compound	space group	system	functional	remark	maximum zone-center phonon frequency (no LO-TO splitting) [cm⁻¹]
HfBrCl	#129	-	PET-OMat-S (machine-learned potential)	without LO-TO splitting	242
Li2AgSb	#63	(001)-plane biaxial strain: +0.8%	PET-MAD-S 1.6 (machine-learned potential)	without LO-TO splitting	337
rhombohedral double perovskite Ba2BiSbO6	-	-	WC	without LO-TO splitting	638
Fe3CoNi2	#156	-	PET-OMat-S (machine-learned potential)	without LO-TO splitting	287
MgCN2	#166	-	PBEsol	without LO-TO splitting	2145
2H-Ag	-	(0001)-plane biaxial strain: +1.5%	PBE	without LO-TO splitting	157
ordered InSb0.25P0.75	#215	+2.4% biaxial strain in (001), no Poisson relaxation	PET-OMat-S (machine-learned potential)	without LO-TO splitting	264
ordered Zr0.5Ti0.5Si	#59	-	PET-OMAD-S (machine-learned potential)	without LO-TO splitting	398